Calculated properties

| formula | case | theory | remark | Y 3d5/2 binding energy (referenced to the vacuum level of the adsorbate-free surface, calibrated to one measured line) [eV] |
|---|---|---|---|---|
| bare bixbyite Y2O3(111) | surface Y atom (bonded to 5 O, and to Cl of the adsorbate; 1.1 Å below the adsorbate-free surface's top heavy atom; Y-O 2.17 to 2.31 Å, Y-adsorbate Cl 2.74 Å; one of 4 alike) beside reacted HfCl4 (split into Cl3Hf (on O and Y) and Cl (on Y)), coverage 0.52 per nm² | HSE06 ΔSCF on r2SCAN+rVV10 geometries | its lab check passed, but had no case like this; its calibration, in a metal, may not carry over; other products may be lower; less sure for a transition metal in a compound | 161.01 |